Computed values

## Na6H4IBr [C2/m]
GGA-PBEsol results
Debye temperature (elastic): 253.3 K

## Mo2RuNi [P4/mmm]
LDA results
volume per atom: 13 A^3/atom